Simulation summary

[optB86b-vdW] Sn2SiGe3N8 [Pm] (remark: doubtful: it includes the strain energy of another functional's geometry): energy of mixing from SnGe2N4 and SnSi2N4 in the Pm structure = 12.88 meV/atom